Computed values

At the LDA level, a MoSe2/WSe2/MoSe2 van der Waals heterostructure with the bottom-to-top stacking sequence AbA/BcB/CbC (atomic planes listed from the bottom, A/B/C for anions, layers strained to share one in-plane unit cell) (remark: not checked against measurements) shows an energy of the valence band top measured from the vacuum level above of -5.192 eV and an energy of the conduction band bottom with the top-side vacuum level set to zero of -4.235 eV.

According to B3LYP-D4/C-PCM, the second transition state in the aqueous cleavage of the Si-N bond of Si(NH2)2F-NHSiH3 (a cluster model of silicon nitride) by OH⁻ with N(CH3)4⁺ (3 further explicit waters, etchant at 1 mol/L, its parts already together, associative path; at this point: H transfer) has a Si-N bond distance (bond to the leaving group) of 1.972 angstrom and a magnitude of the imaginary wavenumber of 1018 cm^-1.

According to CCSD(T)//ωB97X-D3(BJ), the gas-phase dissociative electron attachment e⁻ + PCl2(OEt) → PCl2 + OEt⁻ (remark: not checked against measurements) has a thermochemical threshold at 0 K of 2.15 eV.

According to ωB97M-V/SMD//B3LYP-D4, the first transition state in the aqueous cleavage of the Zn-O bond of Zn(OH)(H2O)2-OZn(OH)(H2O)2 (a cluster model of an oxide of In, Ga, Zn or Sn, such as IGZO or ITO) by HO2⁻ (keeping its O-O bond) (3 further explicit waters, etchant at 1 mol/L, a path on which the metal first binds the new group; at this point: Zn-O forms and H transfer) has a Zn–O(leaving group) Wiberg bond index of 0.14, an IAO net charge q(Zn) of the central atom of 1.53 e, an intrinsic atomic orbital (IAO) charge of the departing oxygen of -1.11 e and a Wiberg index for the partially formed Zn-O bond of 0.07.

At the ωB97M-V//ωB97X-D3(BJ) level, the gas-phase ion-pair formation e⁻ + MeCH=NH → CH2CHNH⁺ (rearranged) + H⁻ + e⁻ (parent molecule: ethanimine) (remark: not checked against measurements) shows a thermochemical threshold at 0 K of 11.22 eV.

At the DD-RSH-CAM level, carbon replacing selenium (C_Se) in zinc-blende ZnSe shows an emission linewidth at 300 K for hole capture by the -2 charge state of 0.39 eV.

At the r2SCAN+rVV10 level, an O atom (in C3H6O2; bonded to C, and to Si of the surface) of reacted EtCOOH (inserted into a surface Si-Si bond) on Si(100)-(2×1), with one H on each dimer atom (coverage 0.85 per nm²) (remark: other products may be lower) shows an O-C bond distance of 1.41 angstrom, a d(O–Si_surf) of 1.66 angstrom and a vertical distance above the highest heavy atom of the adsorbate-free surface of 1.2 angstrom.

According to HSE06, titanium replacing hafnium (Ti_Hf) in monoclinic hafnium oxide (space group P21/c, #14) (uncharged) has a distance between Ti and its nearest O neighbour of 1.87 angstrom, a radial force constant of the shortest Ti–O pair of 8.0 eV/Å², a Ti–O distance to the 2nd nearest O atom of 1.92 angstrom, a k_stretch(Ti–O) for the 2nd closest O atom to Ti of 4.4 eV/Å², a distance between Ti and its 3rd closest O neighbor of 2.00 angstrom and a spring constant for stretching between titanium and the 3rd closest oxygen atom of 3.0 eV/Å².

According to r2SCAN+rVV10, the band of the O-H stretch of OH bonded to Ru and Si (one mode per cell) at the reacting site after the step O-H* + Ru(EtCp)(dmpd) → O-Ru(EtCp)* + Hdmpd (dmpd = 2,4-dimethylpentadienyl) on hydroxylated (101) face of α-cristobalite SiO2 with 4.9 OH nm⁻² present as single silanols (computational cell 1.6 nm² in area) (remark: such values missed their lab check in r2SCAN+rVV10; the product may have lower forms) has a harm. freq. of 3793 cm^-1, an anharmonic wavenumber ν̃_anh (Morse approximation) of 3608 cm^-1 and an ω_harm (D in place of H) of 2760 cm^-1.

According to r2SCAN + Landauer transport, the Σ11 (113) twin boundary in B20 CoSi (remark: this method missed its lab check on pure metals' clean boundaries; sensitive to the cell, as the crystal has few channels; may not be converged) has a specific resistance of 49.1 fΩ m², a mean electron reflectance of 76.4 % and an areal Landauer conductance of 0.01555 ×10¹⁵ S/m².

At the harmonic transition-state theory on RPBE//rev-vdW-DF2 level, the elementary step NH2* + * → NH* + H* on Co(0001) shows a log10(k1/s⁻¹), forward step, T = 200 °C of 6.1, a log10(k1/s⁻¹), forward step, T = 300 °C of 7.3, a log10(k1/s⁻¹), forward step, T = 400 °C of 8.1 and a log10(k_rev/s⁻¹) at 300 °C, per site at unit coverages of 4.2.

At the transition-state theory on rev-vdW-DF2//r2SCAN+rVV10 level, MoCl5 adsorbed on a full inhibitor layer of HCOOH (bound by HCOOH + OH* → CHO2* + H2O; 4.5 per nm²) on amorphous Al2O3 surface with an OH density of 7.2 nm⁻² (1.11 nm² of surface per supercell) (remark: not checked against measurements; one patch of a glass that a learned potential made; the slab has a lower form; with estimated vibrations) shows an Arrhenius activation energy for molecular desorption (400 °C) of 1.15 eV, a 250 °C rate constant for desorption as the intact molecule, as log10(k/s⁻¹) of 7.3, a 400 °C rate constant for desorption as the intact molecule, as log10(k/s⁻¹) of 9.9 and a 550 °C rate constant for desorption as the intact molecule, as log10(k/s⁻¹) of 11.4.

At the LDA on r2SCAN+rVV10 geometries level, an isolated ZrO2(111) slab of 5 cation planes built from the cubic P-43m phase (at -6% biaxial strain, bare, held to its symmetry) (remark: not checked against measurements; includes the effect of the field from its faces' net charge; keeps its phase only while its symmetry is held) shows a (E_slab − N·E_bulk)/(2A), with E_bulk at the same strain as the slab of 0.829 J/m² and an energy with respect to strain-free monoclinic bulk (P21/c) of 415.1 meV per cation.

At the r2SCAN ΔSCF level, an oxygen–oxygen defect pair (O_i–O_i) in 4H-silicon carbide (4H polytype, charge -2, atom: O with 1 C at 1.44 Å and 2 Si at 1.63 to 2.09 Å, part of the defect) (remark: such values missed their lab check) shows an O 1s core-level binding energy shift relative to substitutional O on the C site in charge state +2 of -3.08 eV, an initial-state contribution to the O 1s core-level shift relative to substitutional O on the C site in charge state +2 of -3.75 eV and a final-state relaxation contribution to the O 1s BE shift (reference: O on the C sublattice at charge +2) of 0.67 eV.

According to ωB97M-V/SMD//B3LYP-D4, the aqueous cleavage of the B-O bond of [B(OH)F2-OSiH3]⁻ (a cluster model of borosilicate glass) by HF with H3O⁺ (3 further explicit waters, etchant at 1 mol/L, its parts already together, dissociative path) (remark: this method missed its lab check; no saddle was found, so a constrained structure stands in for it) has a Gibbs free energy ΔG at 25 °C of the second transition state, in which the B–F bond forms and hydrogen is transferred, referenced to infinitely separated reactants of 36.5 kJ/mol.

At the r2SCAN+rVV10//rev-vdW-DF2 level, the Al(CH3)Cl adsorbate on the Al/Sc-terminated Al3Sc(111) facet (remark: the same calculation in rev-vdW-DF2 missed its lab check) shows a formation energy taking Al(s), CH4(g), HCl(g) and H2(g) as the reference states of -1.75 eV.